{"formula": "indium gallium oxide (amorphous, 2 In per 1 Ga)", "case": "In atom (bonded to 5 O; 3.25 Å from the defect) at an O vacancy holding one H (charge -1; as H on metal; the missing O was bonded to 1 In and 2 Ga; nearest metals In at 1.7 Å, Ga at 1.9 Å, Ga at 2.4 Å, In at 3.2 Å and Ga at 3.4 Å)", "xc": "r2SCAN", "remark": "not checked against measurements; a learned potential made the glass; it may ionize in a larger cell; metals trap two of the electrons, and in HSE06 such forms are almost never as stable as charge +1; without the cell's charged background, about 0.2 eV higher per unit of positive charge; with the core hole its sign may differ", "initial-state ΔBE(In 1s) vs. the In mean in the defect-free film [eV]": -0.12, "initial-state In 1s core-level binding energy shift relative to the same atom in the defect-free structure [eV]": -0.05}
{"formula": "indium gallium oxide (amorphous, 3 In per 1 Ga)", "case": "In atom (bonded to 6 O; 3.79 Å from the defect) at an O vacancy (charge 0; the missing O was bonded to 2 In and 2 Ga; nearest metals Ga at 1.7 Å, In at 2.3 Å, Ga at 2.4 Å, In at 2.5 Å and Ga at 3.5 Å)", "xc": "r2SCAN", "remark": "not checked against measurements; a learned potential made the glass; the structure isn't a minimum in HSE06; it may ionize in a larger cell; with the core hole its sign may differ", "initial-state ΔBE(In 1s) vs. the In mean in the defect-free film [eV]": -0.34, "initial-state In 1s core-level binding energy shift relative to the same atom in the defect-free structure [eV]": 0.05}